copper disulfide in No. 58
functional: r2SCAN+rVV10
formation energy: -0.21 eV/atom

Cu2ZnGeTe3S in Cm
functional: r²SCAN
density: 5.69 g/cm³
energy above competing phases: 60 meV/atom
cohesive energy: 3.15 eV/atom

BaGeTeO6 in No. 149, temperature: 300
functional: HSE06
lattice thermal conductivity along c at 300 K by the Boltzmann equation in HSE06: 4.24 W/(m K)

Al4GeO7 in Pmn21
functional: r²SCAN
shear modulus: 34 GPa
Young's modulus: 85 GPa

AlTa2O6 in No. 14, (010) surface plane
functional: r²SCAN
surface energy: 1.24 J/m2

ZnBeTe2 in P-4m2
functional: AMSET without the carriers' screening of phonons (r2SCAN's bands fitted to HSE06's, with spin-orbit coupling)
Seebeck coefficient with 10¹⁹ electrons per cm³ at 600 K by AMSET: -286 μV/K
rate at which polar phonons scatter electrons in the pure crystal at 600 K: 66.5 per ps
share of polar phonons in the pure crystal's scattering of electrons at 600 K: 94 %
conductivity with 10¹⁹ electrons per cm³ at 600 K by AMSET: 70 S/cm

RaZr6O13 in No. 2
functional: r2SCANh
remark: without LO-TO splitting
highest zone-center phonon frequency: 796 cm-1

Sb2TeS2 in No. 160
functional: HSE06
calculated band gap: 0.86 eV

Cr2WO6 in No. 60
functional: r2SCAN+U+rVV10
formation energy: -2.26 eV/atom

cubic promethium sesquioxide, (111) surface plane
functional: r2SCAN+rVV10
remark: 4f levels left out
ionization energy: 5.43 eV

YZr2N3 in No. 139
functional: r²SCAN
spread of the superconducting gap over the Fermi surface in r2SCAN, with any correction for spin-orbit coupling: 38 %
London penetration depth without defects in r2SCAN, with any correction for spin-orbit coupling: 41 nm
coherence length without defects in r2SCAN, with any correction for spin-orbit coupling: 85 nm
product of λ and the phonons' mean square energy in r2SCAN, with any correction for spin-orbit coupling: 961 meV²
logarithmic mean energy of the phonons that couple in r2SCAN, with any correction for spin-orbit coupling: 29.0 meV

Sr5Bi2O2 in No. 123
functional: Boltzmann equation in r2SCAN+rVV10
share of the lattice thermal conductivity that is tunnelling between modes at 300 K by the Boltzmann equation in r2SCAN: 6.38 %
ratio of the best direction's lattice thermal conductivity to the worst's at 300 K by the Boltzmann equation in r2SCAN: 1.20
lattice thermal conductivity in its worst direction at 300 K by the Boltzmann equation in r2SCAN: 2.18 W/(m K)
mean width of the phonons, as a share of their frequency, at 300 K by the Boltzmann equation in r2SCAN: 4.11 %
mean lattice thermal conductivity at 300 K by the Boltzmann equation in r2SCAN: 2.47 W/(m K)